Ta₂Si (ditantalum silicide) (No. 140), (101) surface plane, film thickness 3.9 Å by PBE → workfunction 4.24 eV
hexagonal Pd2Ge (P-62m), (10-10) surface, 17.4 Å film by PBE → workfunction 4.45 eV
Cd1 Mg1 O3 Zn1(100) (No. 11), film thickness 16.4 Å by r2SCAN → workfunction 5.00 eV
Sn (elemental tin), (001)-cut slab, around 9 angstroms thick, outermost tin swapped out for bismuth by r2SCAN (remark: doubtful) → workfunction 3.82 eV
Hf1 Pd2, (110)-cut slab, around 10 angstroms thick, outermost palladium swapped out for zinc by PBE → workfunction 4.14 eV
Nb1 O4 W1(100) (No. 65), film thickness 14.0 Å by LDA → workfunction 5.08 eV
alpha-ThSi2-type strontium disilicide(110), film thickness 14.0 Å by r2SCAN → workfunction 3.32 eV
B2 ruthenium monoaluminide(110) (No. 221), film thickness 10.5 Å by PBEsol → workfunction 4.81 eV
Ba2IrO4, (001) film, about 13 Å thick (on the ordered crystal's own axes), with Sr for the outermost Ba by PBEsol → workfunction 2.83 eV
ordered AlP₀.₅Sb₀.₅(11-20) (No. 160), film thickness 6.2 Å by PBE → workfunction 4.95 eV
As1 Nb1 Si1(100) (No. 129), film thickness 8.8 Å by PBE → workfunction 4.49 eV
Cu3Au-type Sc₃In(111), film thickness 5.2 Å by LDA → workfunction 3.98 eV